First-principles data

[CHGNet 0.3.0 (machine-learned potential)] CrN₃Sr₂ (space group P1̄), (001) surface, 18.1 Å film: surface energy per unit area = 0.38 J m⁻²
[DFT-r2SCAN] Ag4In (space group R-3m), (10-11) surface, 10.3 Å film: surface energy per unit area = 0.65 J m⁻²
[Stillinger-Weber (force field)] Hg₂Te₃Zn (space group I4̄m2), (100) surface, 11.2 Å film: surface energy per unit area = 0.50 J m⁻²
[DFT-r2SCAN] NiPt₅ (space group Cmmm), (010) surface, 17.4 Å film (remark: doubtful): surface energy per unit area = 1.90 J m⁻²
[PET-MAD-S 1.6 (machine-learned potential)] Zr2VN2 (space group C2/m), (110) surface, 4.1 Å film: surface energy per unit area = 2.55 J m⁻²
[DFT-PBEsol] Mo₁₁Ti (space group Cmmm), (010) surface, 19.9 Å film: surface energy per unit area = 3.11 J m⁻²
[WC] BPSe₄ (space group I4̄), (100) surface, 5.6 Å film (remark: doubtful: it includes the strain energy of another functional's geometry): surface energy per unit area = 0.27 J m⁻²
[BLYP] V5Cr4Ni (space group P4/mmm), (110) surface, 8.2 Å film (remark: doubtful: it includes the strain energy of another functional's geometry): surface energy per unit area = 2.26 J m⁻²
[SCAN+rVV10] GaHf₅ (space group Cmmm), (010) surface, 19.6 Å film (remark: doubtful: it includes the strain energy of another functional's geometry): surface energy per unit area = 2.21 J m⁻²
[DFT-HSE06] As₂Rh₂Sr (space group P2₁/c), (001) surface, 8.4 Å film (remark: doubtful: it includes the strain energy of another functional's geometry): surface energy per unit area = 0.77 J m⁻²
[DFT-HSE06] AgMnSe₂ (space group R3m), (112̄0) surface, 7.3 Å film (remark: not the ground state; doubtful: it includes the strain energy of another functional's geometry): surface energy per unit area = 0.26 J m⁻²
[r2SCAN+SOC] MgPt₂Si₂ (space group C2/m), (010) surface, 10.3 Å film: surface energy per unit area = 2.12 J m⁻²
[DFT-r2SCAN] NiRu (space group P3m1), (112̄0) surface, 7.9 Å film: surface energy per unit area = 2.91 J m⁻²
[DFT-r2SCAN] RhRu₂ (space group P3̄m1), (0001) surface, 12.8 Å film: surface energy per unit area = 2.11 J m⁻²
[vdW-DF-cx] LaHfNbN3 (space group P21/m), (100) surface, 16.7 Å film (remark: doubtful: it includes the strain energy of another functional's geometry): surface energy per unit area = 2.50 J m⁻²
[PET-OMat-S (machine-learned potential)] BaCoMnP₂ (space group I4̄m2), (100) surface, 3.8 Å film: surface energy per unit area = 1.08 J m⁻²